With r2SCAN + SOC + Boltzmann transport with a constant mean free path, we obtain for Mg5Hg3 [P6_3/mcm, #193] (r2SCAN-optimized geometry) (remark: the same calculation in r2SCAN missed its lab check) an apparent carrier density from the size of the mean Hall coefficient at 295 K of 0.943 ×10²² cm⁻³ and a Hall mobility at 295 K per nm of mean free path of 3.45 cm²/(V s).
Calculations on perovskite-structured BaSnO3 ((001) film at +3% biaxial strain, space group Fmmm) with r2SCAN+rVV10 (remark: not checked against measurements; its symmetry isn't settled) yield a share of O in the valence band edge of 0.99, a share of Sn in the conduction band edge of 0.69 and a share of O in the conduction band edge of 0.31.
Calculations on the etch step (*Si)GeBr3 + H(g) → *Si• + GeHBr3(g) (H• breaking the last Ge-Si back bond, from the Ge side) on Si(111) with one H on each top Si atom (periodic surface cell, 1.15 nm² in area) with HSE06-D3(BJ)//r2SCAN+rVV10 (remark: not checked against measurements; its electronic state is in doubt) yield a reaction energy (from the separated reactants to the adsorbed products, before desorption) of -0.76 eV and a desorption energy of the gaseous product of 0.59 eV.
Calculations on a Ga atom (bonded to 5 O at 1.86 to 2.14 Å) in amorphous In-Ga-Zn oxide (In:Ga:Zn = 4:2:3) (defect-free, quenched sample 2) with DFT (r2SCAN) (remark: such values missed their lab check; a learned potential made the glass) yield a quadrupole coupling C_Q of ⁷¹Ga of 29.4 MHz and a field-gradient asymmetry η of 0.25.
With HSE06 on r2SCAN+rVV10 geometries, we obtain for an unsupported 6-cation-layer Hf0.5Zr0.5O2 (100) slab cleaved from the antipolar Pbca phase (indexed using lattice parameters 10.0, 5.2 and 5.1 Å, Hf planes alternating with Zr planes, 1 O-to-NH exchange(s) per 27 Å² on each of the two surfaces) (remark: not checked against measurements; sensitive to the arrangement of H; the k-mesh can miss a band edge) an ionisation energy (mean of both faces) of 6.27 eV, an electron affinity (mean of both faces) of 2.23 eV and a calculated band gap (counting any surface states) of 4.05 eV.
With harmonic transition-state theory on rev-vdW-DF2, we obtain for the reaction Mo(CH2CHCH2)Cp(CO)2* → MoCp(CO)2* + CH2CHCH2* on Mo(110) precovered with 1.7 (Cp) per nm² (1.75 nm² cell) (remark: this method missed its lab check on clean surfaces' barriers; an adsorbed state may be short-lived; no saddle, as the path falls straight to the products; may be too fast, as any rise to the separated fragments isn't counted) a log10 of the forward rate constant in s⁻¹ (200 °C) of 12.2, a log10 of the forward rate constant in s⁻¹ (300 °C) of 12.3 and a log10 of the forward rate constant in s⁻¹ (400 °C) of 12.4.
With ωB97M(2)//PBE0-D3(BJ), we obtain for gaseous RhF5 an energy of the broken-symmetry singlet relative to the triplet of 24.6 kJ/mol and an energy of the quintet relative to the triplet of 50.7 kJ/mol.
With DFT (r2SCAN), we obtain for interstitial O in amorphous Ga-Zn-O with an Ga/Zn atomic ratio of 1/5 (net charge -1, bond distances: O-Ga 1.92 Å, O-Zn 1.96/2.05 Å) (remark: a learned potential made the glass) a Bader charge of that O of -1.12 e.